Calculated properties

Task: estimate the G0W0@ωB97X-D3(BJ)//ωB97X-D3(BJ) result for gaseous TaCl4(NiPr2) (name: tetrachloro(diisopropylamido)tantalum) (remark: not checked against measurements).
Answer: BE of occupied level 31 (levels counted from the highest, degeneracies grouped) 28.6 eV